Simulation summary

DFT-r2SCAN run on CuPd3Zr2 (P4mm) finished: intrinsic resistivity at 300 K = 11.0 uOhm cm
DFT-HSE06 run on NdCdGa (P-62m) finished: ratio of a-axis electrical conductivity to relaxation time at 300 K without doping = 26 ×10¹⁸ per Ω m s, ratio of a-axis electrical conductivity to relaxation time at 600 K without doping = 27 ×10¹⁸ per Ω m s, ratio of a-axis electrical conductivity to relaxation time at 900 K without doping = 29 ×10¹⁸ per Ω m s, ratio of c-axis electrical conductivity to relaxation time at 300 K without doping = 110 ×10¹⁸ per Ω m s, ratio of c-axis electrical conductivity to relaxation time at 600 K without doping = 100 ×10¹⁸ per Ω m s, ratio of c-axis electrical conductivity to relaxation time at 900 K without doping = 110 ×10¹⁸ per Ω m s